Calculated properties

With DFT (PBEsol), we obtain for a neutral vanadium self-interstitial in CsVI<sub>3</sub> in P6<sub>3</sub>/mmc, no. 194 (30-atom cell) (remark: not the ground state) a total magnetization of the cell of 15 μB. With DFT (PBEsol), we obtain for a neutral vacant Ga site (VGa) (site 2 of 4) in InGa<sub>4</sub>AsSb<sub>4</sub> in Cm, no. 8 (30-atom cell) (remark: doubtful) a total magnetization of the cell of 0.193 μB and a maximum local spin moment of 0.017 μB. With SCAN+rVV10, we obtain for Hf at the Nb position (HfNb) in CsNbCl<sub>6</sub> in R-3m, no. 166 (1 in 4) a total magnetization of the cell of 0.998 μB and a maximum local spin moment of 0.098 μB. With PBEsol+SOC, we obtain for Au at the vanadium position (Au<sub>V</sub>) in scheelite-type YVO<sub>4</sub> in I4<sub>1</sub>/a, no. 88 (1 in 4) (remark: doubtful: the moment doesn't fit the electron count, so bands are partly filled on this k-mesh) a total magnetization of the cell of 1.868 μB, a maximum local spin moment of 0.412 μB and a highest atom-resolved orbital moment m<sub>L</sub> in absolute value of 0.027 μB. With DFT (r2SCAN), we obtain for a neutral F interstitial defect (F<sub>i</sub>) in Cu<sub>2</sub>GaAlO<sub>4</sub> in Pmma, no. 51 (32-atom cell) a total magnetization of the cell of 1 μB and a maximum local spin moment of 0.373 μB. Calculations on Ti substituting for V in CoVO4 in C2/m (1 in 6) with DFT (PBEsol) (remark: doubtful: the moment doesn't fit the electron count, so bands are partly filled on this k-mesh) yield a total magnetization of the cell of 0.877 μB and a maximum local spin moment of 0.228 μB. With DFT (r2SCAN), we obtain for a neutral H interstitial defect (H<sub>i</sub>) in ordered Cd<sub>0.2</sub>Zn<sub>0.8</sub>S in Cm, no. 8 (30-atom cell) a total magnetization of the cell of 0.926 μB and a maximum local spin moment of 0.167 μB. Calculations on Sn at the Ta position (SnTa) in M-type GdTaO<sub>4</sub> (1 in 4) with TASK yield a total magnetization of the cell of 27 μB and a maximum local spin moment of 6.746 μB. Calculations on a neutral vacant As site (VAs) in Ca<sub>2</sub>MgPAs in Cmc2<sub>1</sub>, no. 36 (30-atom cell) with TPSS (remark: doubtful: the moment doesn't fit the electron count, so bands are partly filled on this k-mesh) yield a total magnetization of the cell of 0.867 μB and a maximum local spin moment of 0.035 μB. Calculations on P at the O position (PO) (4-fold site) in YAP (YAlO<sub>3</sub>) (4.17% P) with DFT (r2SCAN) yield a total magnetization of the cell of 1 μB and a maximum local spin moment of 0.382 μB. Calculations on Mn at the Sn position (MnSn) in ZnSnSb<sub>2</sub> in I-42d, no. 122 (25% Mn) with DFT (LDA) (remark: doubtful: the moment doesn't fit the electron count, so bands are partly filled on this k-mesh) yield a total magnetization of the cell of 3.57 μB and a maximum local spin moment of 3.937 μB. With r²SCAN+rVV10, we obtain for a neutral vacant Mn site (VMn) in Ba<sub>3</sub>Mn<sub>2</sub>WO<sub>9</sub> in P-3m1, no. 164 (30-atom cell) a total magnetization of the cell of 9 μB and a maximum local spin moment of 2.693 μB. Calculations on O at the F position (OF) in ZnReF<sub>6</sub> in R-3, no. 148 (4.17% O) with TM yield a total magnetization of the cell of 9 μB and a maximum local spin moment of 2.479 μB. Calculations on a neutral vacant F site (VF) (next to 2 Li and 1 Mn) in Li<sub>2</sub>MnF<sub>5</sub> in C2/c, no. 15 (32-atom cell) with AM05 yield a total magnetization of the cell of 1 μB and a maximum local spin moment of 4.494 μB. Calculations on a neutral Ti self-interstitial (Ti<sub>i</sub>) in Ba<sub>2</sub>ZrTiO<sub>6</sub> in Fm-3m, no. 225 (30-atom cell) with DFT (r2SCAN) (remark: doubtful: the moment doesn't fit the electron count, so bands are partly filled on this k-mesh) yield a total magnetization of the cell of 1.588 μB and a maximum local spin moment of 0.403 μB. Calculations on Zn substituting for Al (site 3 of 3) in Sc2InAl3N6 in Pmm2 (1 in 12) with r²SCAN+rVV10 yield a total magnetization of the cell of 1 μB and a maximum local spin moment of 0.170 μB. Calculations on a neutral vacant O site (VO) (site 3 of 3) in KCrC<sub>4</sub>H<sub>4</sub>O<sub>10</sub> in C2/m, no. 12 (40-atom cell) with DFT (PBEsol) yield a total magnetization of the cell of 6 μB and a maximum local spin moment of 2.488 μB. Calculations on a neutral K vacancy (14-fold site) in K5AgO2Cl2 in Cmmm (30-atom cell) with DFT (LDA) yield a total magnetization of the cell of 1 μB and a maximum local spin moment of 0.182 μB. With vdW-DF-cx, we obtain for a neutral Au-on-Te antisite in LiLa2AuO2Te2 in P-4m2 (32-atom cell) (remark: doubtful) a total magnetization of the cell of 0.326 μB and a maximum local spin moment of 0.027 μB. Calculations on Al substituting for Zn (4-fold site) in CrZnSF5 in P1 (1 in 4) with rMS-RPBEl (remark: doubtful: the run may have ended in a false, metastable or unconverged electronic or spin state) yield a total magnetization of the cell of 13 μB. With TASK, we obtain for As at the Se position (AsSe) (site 2 of 2) in ordered ZnS<sub>0.25</sub>Se<sub>0.75</sub> in P-4m2, no. 115 (1 in 12) (remark: doubtful) a total magnetization of the cell of 0.333 μB and a maximum local spin moment of 0.078 μB. With DFT (r2SCAN), we obtain for Ni at the Co position (NiCo) in Cr<sub>2</sub>CoGaO<sub>6</sub> in R3, no. 146 (25% Ni) a total magnetization of the cell of 31 μB and a maximum local spin moment of 2.505 μB. Calculations on Cd substituting for Ge in α-quartz GeO2 in P3121 (16.7% Cd) with rVV10 yield a total magnetization of the cell of 2 μB and a maximum local spin moment of 0.420 μB. Calculations on the neutral P vacancy (V_{P}) (site 3 of 5) in InGaAl3P5 in Cm, No. 8 (30-atom cell) with DFT (r2SCAN) (remark: doubtful: two programs disagree under PBEsol) yield a total magnetization of the cell of 1.001 μB. Calculations on a neutral vacant P site (VP) (site 1 of 2) in Sr<sub>8</sub>AuP<sub>5</sub> in I-4, no. 82 (28-atom cell) with optB88-vdW (remark: doubtful) yield a total magnetization of the cell of 0.001 μB and a maximum local spin moment of 0.000 μB. With r²SCAN+D3(BJ), we obtain for Ge at the N position (GeN) (site 5 of 7) in In<sub>6</sub>AlN<sub>7</sub> in R3m, no. 160 (14.3% Ge) (remark: doubtful) a total magnetization of the cell of 0.156 μB and a maximum local spin moment of 0.070 μB. Calculations on a neutral vacant P site (VP) (next to 4 Ga) in In<sub>3</sub>Ga<sub>5</sub>P<sub>2</sub>Sb<sub>6</sub> in Pmm2, no. 25 (32-atom cell) with DFT (PBEsol) (remark: doubtful) yield a total magnetization of the cell of 0.153 μB and a maximum local spin moment of 0.012 μB. Calculations on a neutral Sc vacancy (6-fold site) in Sc2ZnO4 in R3m (28-atom cell) with TASK yield a total magnetization of the cell of 3.002 μB and a maximum local spin moment of 0.727 μB. Calculations on F at the O position (FO) (site 1 of 2) in CaNi<sub>4</sub>O<sub>8</sub> in R-3m, no. 166 (1 in 16) with DFT (r2SCAN) yield a total magnetization of the cell of 5 μB and a maximum local spin moment of 1.666 μB. With r²SCAN+rVV10, we obtain for F substituting for O (site 2 of 4) in TeSO4 in Cc (1 in 16) a total magnetization of the cell of 1 μB and a maximum local spin moment of 0.186 μB. With r²SCAN+D3(BJ), we obtain for a neutral N vacancy (next to 3 In and 1 Sc) in ScIn3GaN5 in R3m (30-atom cell) (remark: doubtful: the moment doesn't fit the electron count, so bands are partly filled on this k-mesh) a total magnetization of the cell of 0.875 μB and a maximum local spin moment of 0.081 μB. With DFT (PBEsol), we obtain for Au at the Mg position (AuMg) in Mg<sub>6</sub>SnO<sub>8</sub> in Fm-3m, no. 225 (1 in 24) a total magnetization of the cell of 1 μB and a maximum local spin moment of 0.482 μB.